La2Rh3Ir2B4 (space group #69) by r2SCAN => plasma frequency 2.60 eV, rms Fermi velocity 3.56 ×10⁵ m/s, resistivity times mean free path 27.9 ×10⁻¹⁶ Ω m², lowest plasma frequency 1.82 eV, highest plasma frequency 3.66 eV, resistivity times mean free path along best axis 15.5 ×10⁻¹⁶ Ω m²
LaFeN3 (space group #2) by r2SCAN => elastic constant (C24) -10.3 GPa, elastic constant (C25) 6.9 GPa, elastic constant (C26) -32.1 GPa, elastic constant (C34) -5.0 GPa, elastic constant (C35) -16.8 GPa, elastic constant (C36) -5.3 GPa
Ge2SeS (space group R3m) by r2SCAN+rVV10 => gap slope with pressure -610 meV/GPa, theoretical gap slope with log volume 8.46 eV, hydrostatic bulk modulus 13.9 GPa
Rb2Ni2PuS4 (space group #12) by r2SCAN => volume 23 Å³/atom
La2MnRh3P4 (space group P-4m2) by r2SCAN => electrons per atom (filled shells, La 5d) 2.3, band centre from the Fermi level (filled shells, La 5d) -3.11 eV, electrons per atom (filled shells, La 4f) 0.2, band centre from the Fermi level (filled shells, La 4f) -2.04 eV, electrons per atom (filled shells, Mn 3d) 5.6, band centre from the Fermi level (filled shells, Mn 3d) -3.11 eV
Hf6Co2Pt (space group #71) by r2SCAN => theoretical band gap 0.0 eV
TaCoSi (space group #11) by r2SCAN => absorption of a small sphere in water (400 to 700 nm) 12 μm²/μm³, absorption of a small sphere in water (700 to 1350 nm) 3.2 μm²/μm³
AgTeO4 (space group #29) by r2SCAN => gap slope with pressure 11.8 meV/GPa, theoretical gap slope with log volume -1.21 eV, theoretical least direct gap slope with log volume -1.22 eV, log moment slope with log volume 0.03, hydrostatic bulk modulus 102 GPa